| Formula | System | Functional | Remark | E_B(Si 2p3/2) (adsorbate-free surface E_vac = 0, calibrated to one experimental line) [eV] | Si 2p3/2 core-level shift with respect to the substrate line [eV] | Si 2p3/2 core-level shift excluding final-state screening, relative to the same line of the substrate [eV] | Final-state relaxation term in BE(Si 2p3/2) − BE(substrate Si 2p3/2) [eV] |
|---|---|---|---|---|---|---|---|
| unpassivated silicon (100) in the p(2×2) tilted-dimer structure | surface Si atom (bonded to 3 Si, and to N of the adsorbate; 0.2 Å below the adsorbate-free surface's top heavy atom) beside the adsorbed product of the step Hf(NEtMe)4 → Hf(NEtMe)3* + NEtMe*, areal coverage of 0.85 per square nanometer | r2SCAN ΔSCF on r2SCAN+rVV10 geometries | its lab check passed, but had no case like this; the product may have lower forms | 104.51 | 0.27 | 0.07 | 0.20 |
| (101) face of alpha-cristobalite SiO2 with 2.4 O-bound trimethylsilyl groups and 2.4 OH groups per square nanometre | surface Si atom (bonded to O and 2 C, and to Cl of the adsorbate; 1.3 Å below the adsorbate-free surface's top heavy atom) beside reacted Cl2 (split into CH3Cl (with CH3 from the slab, with no bond to the surface) and Cl (on Si)), areal coverage of 0.61 per square nanometer | r2SCAN ΔSCF on r2SCAN+rVV10 geometries | its lab check passed, but had no case like this; one of several forms of this termination; other products may be lower | 106.59 | -1.26 | -0.93 | -0.33 |